First-principles data

## Sc4GaTe3 [No. 13]
r²SCAN+rVV10 results
modulus of rigidity: 41 GPa
Young's modulus: 101 GPa

## BiBO3 [P21/c]
the study of doping limits (r²SCAN+rVV10, against HSE06's band edges) results
n-type doping limit (E_CBM − EF): 1.73 eV
p-type dopability limit above the valence band edge: 0.62 eV

## rock-salt scandium mononitride [No. 225], element: N
r²SCAN, initial state alone results
site-averaged N 1s BE (initial-state approximation): 394.63 eV
range of initial-state N 1s binding energies across sites: 0.00 eV

## PbBi12O20 [No. 197]
HSE06 results
electron complexity factor (HSE06): 1.5
HSE06 electron effective mass along the lightest direction: 2.58 m0
maximum eigenvalue of the electron effective mass tensor at the HSE06 level: 2.58 m0
smallest HSE06 direct gap between the first and second conduction bands near the band edge: 0.09 eV
assured electron Fermi-surface complexity factor Nv*K* at the HSE06 level: 0.5
assured electron DOS mass mde calculated with the HSE06 hybrid functional: 2.00 m0

## Zr5CuBi3 [No. 193], (10-10) surface plane
PBEsol results
surface energy γ: 1.2 J m-2

## Zr4SiAs [Pmc21], (001) surface
r2SCAN results
surface energy γ: 1.7 J m-2

## tarapacaite (potassium chromate(VI))
r²SCAN+rVV10 results
modulus of rigidity: 16 GPa
Young's modulus: 41 GPa

## BiAsTeSe2 [No. 160]
HSE06+D3 results
magnetization M: 0.0 μB per atom

## Ti3GaC2 MAX phase, (10-11) surface plane
PBEsol results
surface energy γ: 2.4 J m-2

## HfRhSn [No. 189]
r2SCAN results
mass per unit volume: 11.89 g/cc
decomposition energy ΔEd (compound minus competing phases): 17 meV/atom
E_coh per atom: 5.78 eV/atom
DOS(EF): 0.25 per eV per atom

## Tl2Ru2O7 [No. 227], (210) surface plane
r2SCAN results
surface energy γ: 1.1 J m-2

## LiCaSb [No. 62], (210) surface plane
r2SCAN results
IP: 4.3 eV

## HoIrSn [No. 189]
r2SCAN results
volume: 21 Å3/atom

## Pb9TiO11 [No. 75]
HSE06+D3 results
ΔHf: -1.3 eV/atom

## HfVO4 [No. 12]
r2SCAN results
modulus of rigidity: 53 GPa
Young's modulus: 142 GPa

## YFe2Si2 [No. 139]
r2SCAN results
largest site-resolved magnetic moment: 2.60 μB
μ0M: 0.75 T
absolute spin polarisation at the Fermi level: 14 %
lowest energy among non-FM spin configurations, referenced to FM: 37 meV per magnetic atom

## In2AlAs3 [No. 119], (100) surface plane
r²SCAN+rVV10 results
surface energy γ: 0.8 J m-2

## B2 zirconium cobalt [No. 221], (210) surface plane
r2SCAN results
surface energy γ: 2.3 J m-2

## ZrNbAl6 [No. 123], interstitial oxygen (O_i)
r2SCAN results
interstitial oxygen binding energy: 2.35 eV
volume change on inserting one O atom: 5.7 Å3
O-induced change in net cell magnetic moment (one atom added): 0.00 μB

## Ba6La2Fe4O15 [No. 9], interstitial lithium (Li_i)
r²SCAN+U results
interstitial lithium binding energy: 0.16 eV
voltage for inserting one lithium atom: 0.16 V
volume change on inserting one Li atom: 11.3 Å3
Li-induced change in net cell magnetic moment (one atom added): 1 μB

## Ag8Al7WO16 [P-3m1]
r²SCANh results
remark: the magnetic order is undecided
magnetization M: 0.1 μB per atom

## Ag3PO4 [P-43n], (211) surface
r2SCAN results
surface energy γ: 0.6 J m-2

## Rb2Zn3F8 [No. 166]
HSE06 results
calculated lowest direct bandgap: 6.54 eV

## Ag2GaAlS4 [No. 82]
HSE06 results
volume: 22 Å3/atom

## SrCa2Ti2O7 [No. 36]
HSE06 results
magnetization M: 0.0 μB per atom

## Hg7Zn24GeS32 [No. 8]
r²SCANh results
calculated band-gap energy (incl. SOC): 1.70 eV
mass per unit volume: 5.03 g/cc
decomposition energy ΔEd (compound minus competing phases): 34 meV/atom

## Na2HgSiTe4 [C2], (101) surface
r²SCAN+rVV10 results
surface energy γ: 0.3 J m-2

## GaGe2Bi [No. 122]
r²SCAN+rVV10 results
modulus of rigidity: 32 GPa
Young's modulus: 80 GPa

## Hf2ZrN4 [No. 63]
r²SCAN+rVV10 results
ΔHf: -1.9 eV/atom

## Ba2Cu3 [No. 63]
r2SCAN results
volume: 29 Å3/atom

## Sb4TeS2 [R-3m]
r²SCAN+D4 results
magnetization M: 0.0 μB per atom

## Cd4SiS6 [Cc]
the study of doping limits (r²SCAN, against HSE06's band edges) results
n-type doping limit (E_CBM − EF): -0.30 eV
p-type dopability limit above the valence band edge: 0.70 eV